1. nitrided SiO2 on Si(001), Si atom (bonded to 1 F at 1.58 Å and 3 O at 1.61 Å; bonded to the added F; 5.7 Å into the amorphous SiO2 from the interface) at a Si dangling bond (backed by three O) with added F (charge 0; 5.6 Å into the amorphous SiO2 from the interface) in a stack: PBEsol ΔSCF on HSE06 geometries (remark: atoms' shifts narrowly missed their lab check; one small model of the interface; the frozen core made Si's shifts 12% too large in test molecules) core-level Si 2p binding-energy shift (relative to the same atom without the defect) 0.95 eV, initial-state part of the Si 2p shift (relative to the same atom without the defect) 0.74 eV, final-state (screening) part of the Si 2p shift (relative to the same atom without the defect) 0.21 eV